Simulation summary

r²SCAN run on β-magnesium molybdate [C2/m, No. 12], zinc-for-magnesium substitution (site 2 of 2), 1 in 4 finished: strong-absorption onset (α = 10 μm⁻¹) = 4.309 eV, R at 589 nm = 12.99 %, refractive index at a wavelength of 589 nm = 2.127, optical constant k at λ = 589 nm = 0.000, refractive index at a wavelength of 193 nm = 2.091